Simulation summary

PBEsol gives tetragonal Ge1 Hf1 O8 V2 in P-4m2 an energy of formation of -2.35 eV per atom. SCAN predicts that Mg2Co3Pd3C2 in P-4m2 (remark: doubtful: it includes the strain energy of another functional's geometry) has an energy of formation of 0.01 eV per atom. r2SCAN predicts that Ru2Co2CuAl3 in P2/m (remark: doubtful: it includes the strain energy of another functional's geometry) has an energy of formation of -0.32 eV per atom. MACE-MPA-0 (machine-learned potential) predicts that monoclinic Ge3 S1 Se4 Sn2 in Cm has an energy of formation of -0.29 eV per atom. PET-OMat-S (machine-learned potential) predicts that cubic Ge6 Hf4 Pt7 in Im-3m has an energy of formation of -0.64 eV per atom. LDA gives hexagonal C1 Ge2 Si1 in P-6m2 an energy of formation of 1.32 eV per atom. PET-OMAD-S (machine-learned potential) gives NbIr in Pmma an energy of formation of -0.51 eV per atom. RPBE predicts that trigonal C2 Si1 Ti1 in P3m1 (remark: doubtful: it includes the strain energy of another functional's geometry) has an energy of formation of -0.13 eV per atom. LDA predicts that orthorhombic Ge3 Si2 Sn1 in Imm2 (remark: doubtful: it includes the strain energy of another functional's geometry) has an energy of formation of 0.04 eV per atom. r2SCAN gives monoclinic Cr1 Hf3 N4 in C2/m (remark: doubtful: it includes the strain energy of another functional's geometry) an energy of formation of -1.54 eV per atom. PET-MAD-S 1.6 (machine-learned potential) predicts that LuNaSSe in I41md has an energy of formation of -1.97 eV per atom. PBE predicts that orthorhombic Be3 Co1 O4 in Amm2 (remark: not the ground state) has an energy of formation of -2.12 eV per atom.